Crystal, Method, Remark, Result
Re(0001) bonded to rock salt-type NbC(001), r2SCAN+rVV10, -, work of separation 3.69 J/m²; work of adhesion (at most twice the metal's surface energy) 3.69 J/m²; contact angle 81 degrees; spacing 1.54 Å
P-3m1 Ba5Nb4O15(0001) on Fd-3m MgAl2O4(111), r2SCAN+rVV10, -, work of separation 2.50 J/m²; shortest distance across 1.89 Å; interface dipole -0.82 eV
"crystalline Hf3WC4 on a-Al2O3, interfacial oxygen 2 nm⁻²", r2SCAN with HSE06 band edges, a learned potential made the glass; doubtful, hole barrier 3.371 eV
amorphous Be0.9P0.1O1.15 on 4H-SiC, r2SCAN with hybrid band edges, a learned potential made the glass; this method failed a lab check: barrier for electrons, electron barrier 2.728 eV
R-3 Ba2BiSbO6(10-11) with a P6_3/mmc V2GaC(0001) overlayer, r2SCAN+rVV10, this method failed a lab check: work of separation, work of separation 3.27 J/m²
Cu(001) bonded to molybdenum disilicide-type WSi2(110), r2SCAN+rVV10, -, work of separation 3.36 J/m²; work of adhesion (at most twice the metal's surface energy) 3.36 J/m²; contact angle 49 degrees; spacing 2.00 Å
Pm-3m YbIn(110) on I4/mcm Mo2B(101), r2SCAN+rVV10, -, work of separation 3.06 J/m²; shortest distance across 2.60 Å; contact potential -0.36 eV
Fm-3m CdF2(110) on Pna21 CdP2(100), r2SCAN+rVV10, -, work of separation 0.95 J/m²; shortest distance across 2.31 Å; interface dipole -0.21 eV